Computed values

Calculations on P63/m Ti3Se4(10-10) on P-4m2 InGaAs2(100) [zincblende (110)] with r²SCAN+rVV10 (remark: this method failed a lab check: work of separation) yield a work of interfacial separation of 0.96 J m⁻².
With r²SCAN, we obtain for CoGa3 deposited on BP(110) an interface energy E_int of 1.58 J m⁻².